Computed values

CoSn in P2<sub>1</sub>3, #198 by r²SCAN -> largest atomic moment 1.16 μB, magnetisation 0.37 T, size of the spin polarisation at Fermi level 100 %, lead of parallel spins over the best other order 18 meV per magnetic atom
Ni<sub>6</sub>SnTe<sub>2</sub> in I4mm, #107 by r²SCAN (remark: the magnetic order is undecided) -> largest atomic moment 0.14 μB, magnetisation 0.02 T, size of the spin polarisation at Fermi level 12 %, lead of parallel spins over the best other order 0.0 meV per magnetic atom